Computed values

At the HSE level, the (010) surface of Y3Ir (space group Pnma) (13.8 Å thick film) shows a WF of 2.83 eV.

At the r²SCAN level, the (100) surface of Au5Zn2 (space group C2/c) (12.7 Å thick film) shows a WF of 4.70 eV.